Calculations on Bi₈Mn₇ (space group P3̄m1, no. 164) with r2SCAN+rVV10 yield an enthalpy of formation of 0.0 eV per atom.
With hybrid DFT (HSE06), we obtain for Lu₄Ba₃O₉ (space group R32, no. 155) a net magnetization of 0.0 μB/atom.
Calculations on BiCdO2F (space group P21/m) with DFT (r2SCAN) yield a volumetric mass density of 7.58 g cm⁻³, a signed distance to the hull of all other phases (positive above) of 21 meV per atom and a crystal binding energy relative to isolated atoms of 3.63 eV per atom.
With r2SCAN0, we obtain for rocksalt potassium chloride a net magnetization of 0.0 μB/atom.
With DFT (r2SCAN), we obtain for Mo₂K₂Br₅Cl₃ (space group C2, no. 5) a volume of 30 A^3/atom.
Calculations on TlAgI2 (space group I4/mcm) with r2SCAN+rVV10 yield a computed electronic band gap of 1.8 eV.
Calculations on Mn2Fe2NiIr3 (space group P4mm) with DFT (r2SCAN) yield a volumetric mass density of 13.36 g cm⁻³, a signed distance to the hull of all other phases (positive above) of 66 meV per atom, a crystal binding energy relative to isolated atoms of 5.48 eV per atom and a DOS(E_F) of 0.36 per eV per atom.
With DFT (r2SCAN), we obtain for URb₂CsF₇ (space group P4/mbm, no. 127) (remark: the magnetic order is undecided) a maximum local magnetic moment of 1.64 μ_B and a μ_0M of 0.10 T.
With r2SCAN+rVV10, we obtain for Fe₂Sr₂O₅ (space group C2/c, no. 15) a volumetric mass density of 5.24 g cm⁻³, a signed distance to the hull of all other phases (positive above) of 27 meV per atom and a crystal binding energy relative to isolated atoms of 5.53 eV per atom.
Calculations on InCu₄Zr (space group F4̄3m, no. 216) with DFT (PBE) yield a volume of 15 A^3/atom.
Calculations on Na2MnF6 (space group P-31m) with r2SCAN+U+rVV10 yield a volumetric mass density of 3.29 g cm⁻³ and a signed distance to the hull of all other phases (positive above) of 19 meV per atom.
With DFT (r2SCAN), we obtain for ScCs₃Sb₂ (space group Ibam, no. 72) a net magnetization of 0.0 μB/atom.